Simulation summary

## CaY2In9 in P4/mmm, Mg substituting for In (site 1 of 4), 1 in 18
DFT-PBEsol results
ΔE$_{sub}$: 0.02 eV